{"formula": "reaction Ru(PF3)5(g) + 3 CH3CH2I(g) + 15 H2(g) → Ru(s) + 3 C2H4(g) + 5 PH3(g) + 15 HF(g) + 3 HI(g)", "xc": "ωB97M-V with measured sublimation enthalpies", "remark": "this method missed its lab check", "reaction enthalpy at 298 K [eV]": 12.34}
{"formula": "a-Al₂O₃ functionalized with OH at 7.2 groups/nm²", "case": "O atom (bonded to C) of intact adsorbed RuCpEt(CO)2, coverage 0.90 × 10¹⁴ cm⁻²", "xc": "PBEsol ΔSCF on r2SCAN+rVV10 geometries", "remark": "not checked against measurements; one small patch, and a learned potential made the glass; the surface is metastable, as it has a lower form", "core-level O 1s binding-energy shift (relative to O bonded to C in gaseous RuCpEt(CO)2) [eV]": -0.10}
{"formula": "tetragonal LaRhGe₃", "sg": "I4mm, tetragonal", "case": "DFT-r2SCAN optimised crystal structure", "xc": "LAK", "product ρλ of resistivity and mean free path (constant mean free path, along a) [×10⁻¹⁶ Ω m²]": 20.4, "product ρλ of resistivity and mean free path (constant mean free path, along c) [×10⁻¹⁶ Ω m²]": 17.5, "product ρλ of resistivity and mean free path (constant mean free path, from the conductivity's mean over directions) [×10⁻¹⁶ Ω m²]": 19.3}
{"formula": "tetragonal IrO₂", "sg": "P4₂/mnm, tetragonal", "xc": "PBEsol on r2SCAN geometries", "formation energy [eV/atom]": -0.88, "experiment": "formation enthalpy -240.2 kJ/mol, or -0.8298 eV/atom"}
{"formula": "trigonal V₂N", "sg": "P-31m, trigonal", "case": "solute Al atoms, rich limits from the elemental reference phases or the onset of spontaneous vacancy formation, neglecting secondary compound phases", "xc": "RPBE on r2SCAN geometries", "remark": "not checked against measurements", "equilibrium activation energy of diffusion as an interstitial, from its most stable site (V-rich) [eV]": 5.44, "equilibrium activation energy of diffusion as an interstitial, from its most stable site (N-rich) [eV]": 6.71}
{"formula": "La-doped polar orthorhombic HfO₂ (Pca2₁) with La on 12.5% of cation sites and charge-compensating vacancies on 3.12% of O sites", "case": "(001) film, biaxial strain ε = -2%, one quasi-random cation arrangement in a Hf₂₈La₄O₆₂ cell", "xc": "HSE06 on r2SCAN+rVV10 geometries", "remark": "not checked against measurements; the polar phase is strongly distorted", "calculated band gap (counting any defect levels) [eV]": 5.56}
{"formula": "clean (100) surface of TiN", "case": "reaction [C5H9O2]* + Ru(EtCp)2 → EtCp* + [C5H9O2]Ru(EtCp)* (Ru(EtCp)2 = bis(ethylcyclopentadienyl)ruthenium) at a full inhibitor layer of pivalic acid (bound by tBuCOOH → C5H9O2* + ½ H2; 3.9 per nm²), 1.78 nm² periodic slab model", "xc": "optB88-vdW//r2SCAN+rVV10", "remark": "not checked against measurements; from a constrained structure, not a true saddle; its electronic state is in doubt; the reference layer relaxed to a lower form", "activation barrier (from the adsorbed state) [eV]": 10.31}
{"formula": "B diffusion along the Σ3 (111)[1-10] symmetric tilt grain boundary in bcc Mo", "xc": "r2SCAN", "remark": "this method missed its lab check", "energy of the substitutional B above the most stable state of B there [eV]": 0.71, "energy of the interstitial B above the most stable state of B there [eV]": 0.00}
{"formula": "fluorinated m-HfO₂(-111) at a coverage of 18.3 F atoms nm⁻²", "case": "O atom (bonded to C; one of 5 alike) of intact adsorbed Mo(CO)6, coverage 0.76 × 10¹⁴ cm⁻²", "xc": "r2SCAN+rVV10", "remark": "the surface is metastable, as it has a lower form; a bond of the surface opens", "bond length O-C [Å]": 1.14, "height above the adsorbate-free surface's top heavy atom [Å]": 4.4}
{"formula": "chlorine-passivated silicon (001) 2×1 surface at +1.5% strain parallel to the surface", "case": "reaction Ge (second layer) + Si (top layer) → Ge (top layer) + Si (second layer) (direct exchange between the top two layers; the two bonded atoms swap places directly, with no adatom or vacancy to help), 2.44 nm² simulation cell", "xc": "r2SCAN+rVV10", "zero-point correction to the activation barrier [eV]": -0.05, "zero-point correction to the reaction energy [eV]": 0.00}
{"formula": "Cl-covered Mo₅Si₃(110) surface with Si termination (atomic Cl adlayer)", "case": "periodic surface cell of 1.01 square nanometres", "xc": "rev-vdW-DF2", "work function (1.0 per nm²) [eV]": 4.98, "mean Bader charge per adsorbate (1.0 per nm²) [e]": -0.55, "work function (2.0 per nm²) [eV]": 5.03, "mean Bader charge per adsorbate (2.0 per nm²) [e]": -0.54, "work function (3.0 per nm²) [eV]": 5.06, "mean Bader charge per adsorbate (3.0 per nm²) [e]": -0.54}
{"formula": "a-InGaZnO (In:Ga:Zn = 5:1:3)", "case": "In atom (bonded to 6 O; 3.83 Å from the defect) at an O vacancy (charge +2; the missing O was bonded to 3 In; nearest metals In at 2.1 Å, In at 2.4 Å, In at 2.5 Å, Ga at 3.1 Å and Zn at 3.5 Å)", "xc": "r2SCAN", "remark": "such values missed their lab check, which had only other elements; a learned potential made the glass", "quadrupole coupling C_Q of ¹¹⁵In [MHz]": -270, "field-gradient asymmetry η": 0.68}
{"formula": "aqueous [V(OH)(H₂O)₅]²⁺ ion", "case": "geometry: octahedral, multiplicity: 3", "xc": "B3LYP-D4/C-PCM with 12 explicit outer waters", "mean bond length from V to hydroxide [Å]": 1.862, "mean bond length from V to water [Å]": 2.078, "mean number of hydrogen bonds donated to the outer waters": 10.3, "mean number of hydrogen bonds accepted from the outer waters": 3}
{"formula": "otherwise H-saturated Si(001)(2×1) containing SB steps without rebonding", "case": "reaction SiCl2(g) → SiCl2* (addition to dangling bonds; the Si atom bridges the two sites) at two neighbouring atoms of a step's edge (bare Si and bare Si), 4.73 nm² simulation cell", "xc": "r2SCAN+rVV10", "remark": "this method missed its lab check on barriers; a spin crossing wasn't calculated; no saddle was found", "activation barrier (from the start of the path) [eV]": 0.00}
{"formula": "gas-phase dissociative ionization e⁻ + TiCp2Me2 → TiCpMe2 + Cp⁺ + 2 e⁻", "xc": "B2GP-PLYP-D3(BJ)//ωB97X-D3(BJ)", "remark": "not checked against measurements", "thermochemical threshold energy at 0 K [eV]": 11.80}
{"formula": "La-doped polar orthorhombic HfO₂ (Pca2₁) with La on 6.25% of cation sites and charge-compensating vacancies on 1.56% of O sites", "case": "(001) film, biaxial strain ε = +3%, one quasi-random cation arrangement in a Hf₃₀La₂O₆₃ cell", "xc": "HSE06 on r2SCAN+rVV10 geometries", "remark": "not checked against measurements", "calculated band gap (counting any defect levels) [eV]": 5.02}
{"formula": "Cl⁻ production by DEA to gas-phase SiH₂ClBr with SiH₂Br as the neutral fragment", "xc": "CCSD(T)//ωB97X-D3(BJ)", "remark": "not checked against measurements", "thermochemical threshold energy at 0 K [eV]": 1.13}
{"formula": "gaseous SnCl2(NEtMe)", "case": "name: dichloro(ethylmethylamido)tin", "xc": "binary-encounter-Bethe (BEB) theory on Hartree-Fock orbitals with an ωB97M-V threshold", "remark": "not checked against measurements", "electron-impact ionization rate coefficient (Maxwellian electrons, kT = 2 eV) [m³/s]": 6e-16, "electron-impact ionization rate coefficient (Maxwellian electrons, kT = 3 eV) [m³/s]": 4.6e-15, "electron-impact ionization rate coefficient (Maxwellian electrons, kT = 5 eV) [m³/s]": 2.9e-14, "electron-impact ionization rate coefficient (Maxwellian electrons, kT = 10 eV) [m³/s]": 1.4e-13}
{"formula": "gas-phase dissociative ionization e⁻ + ZnCl(OMe) → Zn(OMe)⁺ + Cl + 2 e⁻", "xc": "r2SCAN-D4//ωB97X-D3(BJ)", "remark": "not checked against measurements", "thermochemical threshold energy at 0 K [eV]": 12.91}
{"formula": "NaCl-type AlN with O substituting 12.5% of the anions, charge-balanced by vacancies on 4.17% of the cation sites", "case": "Al₄₆N₄₂O₆ periodic cell, no epitaxial constraint, relaxed lattice", "xc": "r2SCAN+rVV10", "effective coordination number of Al": 5.9, "mean bond length of Al [Å]": 2.005, "effective coordination number of N": 5.9, "mean bond length of N [Å]": 2.010, "effective coordination number of O": 4.6, "mean bond length of O [Å]": 1.964}
{"formula": "N dopant at the O site of amorphous In-Zn-O with cation ratio In:Zn = 5:1", "case": "at an O site originally bonded to Zn at 2.04 Å, In at 2.27 Å, In at 2.32 Å, In at 2.43 Å, In at 2.53 Å", "xc": "HSE06", "remark": "a learned potential made the glass; not checked against measurements, and a related check on crystals missed; a single hole may be bound too weakly; one site in one model", "effective correlation energy U [eV]": -0.26}
{"formula": "α-cristobalite SiO2(101) with 4.9 single silanols per nm²", "case": "ordered monolayer of the silanetriol C12H28O3Si (O-H* + R-Si(OH)3 → O-Si(OH)2R* + H2O, R = dodecyl), 2.45 molecules per nm², 1 per cell", "xc": "optB88-vdW on rev-vdW-DF2 geometries", "remark": "this kind of calculation missed its lab check; such changes were mostly too negative; the silanes aren't cross-linked", "change in work function on coating (the step in the vacuum level, with no band bending) [eV]": 0.22}
{"formula": "clean NiSi(010) (Pnma setting, b the shortest axis)", "case": "Cl atom (bonded to Mo, and to 2 Ni of the surface) of intact adsorbed MoCl5, coverage 0.89 × 10¹⁴ cm⁻²", "xc": "r2SCAN on r2SCAN+rVV10 geometries", "remark": "the thin slab distorts; the surface is metastable, as it has a lower form; partly dissociated, with a bond stretched by over 18%; at best metastable, as a reacted form is lower", "Bader charge of Cl (ground state) [e]": -0.55, "Bader charge of Cl (with the core hole, counting its charge) [e]": -0.04, "adsorbate's gain of Bader electrons with the core hole (which overstates the charge transfer)": 0.59}
{"formula": "Pt interstitial impurity inside a free-standing octahedral (1T) PtS₂ monolayer", "xc": "dielectric-dependent range-separated hybrid r2SCAN", "remark": "a further charge may be stable", "most stable charge with Fermi level in mid gap [e]": 0.00, "highest stable charge [e]": 1, "lowest stable charge [e]": -1}